Q: What does SevenNet-l3i5 (machine-learned potential) give for fcc elemental silver?
A: The modulus of rigidity (Hill average) is 21.59 GPa, the VRH Young's modulus is 60.12 GPa, the elastic stiffness coefficient c11 is 111.1 GPa, the elastic stiffness coefficient c12 is 84.25 GPa and the elastic stiffness coefficient c44 is 29.71 GPa.
In experiments on Ag (Fm-3m), the shear modulus is 28.6 GPa, the Young's modulus is 78 GPa, the C11 is 124 GPa (fcc, 298 K), the C12 is 93 GPa (cubic, single crystal, 298 K, adiabatic) and the C44 is 46.12 GPa (fcc, single crystal, 300 K).

Task: estimate the MACE-MPA-0 (machine-learned potential) result for AsBiMn₂Na₂ [P4mm, no. 99].
Answer: modulus of rigidity (Hill average) 15.95 GPa, VRH Young's modulus 39.59 GPa, elastic stiffness coefficient c11 51.77 GPa, elastic stiffness coefficient c12 4.97 GPa, elastic stiffness coefficient c13 19.83 GPa and elastic stiffness coefficient c33 36.40 GPa

Q: What does DFT (PBE) give for AgF₄Sc [R3̄m, no. 166]?
A: The modulus of rigidity (Hill average) is 25.25 GPa, the VRH Young's modulus is 68.75 GPa, the elastic stiffness coefficient c11 is 121.1 GPa, the elastic stiffness coefficient c12 is 81.03 GPa and the elastic stiffness coefficient c13 is 59.67 GPa.

Task: estimate the MACE-MPA-0 (machine-learned potential) result for O₄SiSn [F4̄3m, no. 216].
Answer: modulus of rigidity (Hill average) 25.42 GPa, VRH Young's modulus 70.35 GPa, elastic stiffness coefficient c11 117.0 GPa, elastic stiffness coefficient c12 92.66 GPa, elastic stiffness coefficient c44 41.38 GPa and isotropic Poisson ratio (VRH) 0.384

Task: estimate the PET-OMat-S (machine-learned potential) result for AlAsGaSb [Pmm2, no. 25].
Answer: modulus of rigidity (Hill average) 32.80 GPa and VRH Young's modulus 81.68 GPa

Q: What does MACE-MPA-0 (machine-learned potential) give for FeNi₂Re [Pmmm, no. 47] (remark: not the ground state)?
A: The modulus of rigidity (Hill average) is 106.1 GPa, the VRH Young's modulus is 274.5 GPa, the maximum zone-centre vibrational frequency of the computational cell is 251.0 cm⁻¹, the isotropic Poisson ratio (VRH) is 0.294, the longitudinal sound velocity vl (polycrystalline) is 5.438 km s⁻¹ and the isotropic aggregate VS is 2.938 km s⁻¹.

Task: estimate the PET-OMAD-S (machine-learned potential) result for Ti2HfTa2Si5 [R3m].
Answer: modulus of rigidity (Hill average) 46.26 GPa, VRH Young's modulus 124.3 GPa, elastic stiffness coefficient c11 199.8 GPa, elastic stiffness coefficient c12 82.11 GPa, elastic stiffness coefficient c13 120.5 GPa and elastic stiffness coefficient c33 147.9 GPa

Task: estimate the PET-OMAD-S (machine-learned potential) result for Ga5P2Bi3 [Imm2].
Answer: modulus of rigidity (Hill average) 24.68 GPa, VRH Young's modulus 63.65 GPa, isotropic Poisson ratio (VRH) 0.290, longitudinal sound velocity vl (polycrystalline) 3.565 km s⁻¹, isotropic aggregate VS 1.940 km s⁻¹ and θD^el 216.7 K

Task: estimate the DFT (PBEsol) result for magnesium tin nitride [R3m, no. 160].
Answer: modulus of rigidity (Hill average) 54.36 GPa, VRH Young's modulus 142.1 GPa, elastic stiffness coefficient c11 225.3 GPa, elastic stiffness coefficient c12 90.07 GPa, elastic stiffness coefficient c13 60.44 GPa and elastic stiffness coefficient c33 230.5 GPa

Task: estimate the PET-OMat-S (machine-learned potential) result for Mg2ZrVS6 [R3].
Answer: modulus of rigidity (Hill average) 27.20 GPa, VRH Young's modulus 72.37 GPa, elastic stiffness coefficient c11 113.1 GPa, elastic stiffness coefficient c12 55.81 GPa, elastic stiffness coefficient c13 49.24 GPa and elastic stiffness coefficient c33 106.7 GPa

Task: estimate the SevenNet-0 (machine-learned potential) result for Al₅Co₃Ru₂ [P6̄m2, no. 187].
Answer: modulus of rigidity (Hill average) 42.33 GPa, VRH Young's modulus 112.8 GPa, elastic stiffness coefficient c11 210.9 GPa, elastic stiffness coefficient c12 121.3 GPa, elastic stiffness coefficient c13 61.73 GPa and elastic stiffness coefficient c33 142.1 GPa

Q: What does DFT (PBE) give for Li2AgBi [Cmcm]?
A: The modulus of rigidity (Hill average) is 16.82 GPa, the VRH Young's modulus is 42.43 GPa, the isotropic Poisson ratio (VRH) is 0.261, the longitudinal sound velocity vl (polycrystalline) is 2.875 km s⁻¹, the isotropic aggregate VS is 1.635 km s⁻¹ and the θD^el is 193.6 K.